First-principles data

Compound	Symmetry	System	Theory	Calculated bandgap energy [eV]	experiment
hexagonal HfZr₂TiN₄(112̄0) slab	#187	7.7 Å slab	HSE06 hybrid DFT	0.00	-
rhombohedral KTlCl₂(112̄0) slab	#160	10.8 Å slab	HSE06 hybrid DFT	4.76	-
hexagonal Hf₄GaGeC₂(112̄0) slab	#187	4.9 Å slab	HSE06 hybrid DFT	0.00	-
gamma-Si3N4	Fd-3m	-	HSE06 hybrid DFT	4.79	band gap = 5.05 eV (γ, spinel)
2H-SnS₂	-	sheet, 1 monolayer	HSE06@PBE	2.43	SnS2 (P-3m1): band gap = 2.27 eV (monolayer)
trigonal Ba₃Sr₂In₄(101̄1) slab	#164	4.6 Å slab	HSE06 hybrid DFT	0.00	-
monoclinic SrSeO₃	#11	-	HSE06 hybrid DFT	5.11	-
monoclinic Sr₂HfPbO₆(010) slab	#14	8.8 Å slab	HISS	3.78	-
Cs2Fe4Sb3P	Amm2	-	HISS	0.00	-
tetragonal CaAu₄Ag₂(101) slab	#139	12.8 Å slab	r2SCAN meta-GGA	0.00	-
orthorhombic BaSrZnP₂(100) slab	#36	4.2 Å slab	sX-LDA	1.19	-
monoclinic Fe₂SiGe	#4	-	HSE06 hybrid DFT	0.00	-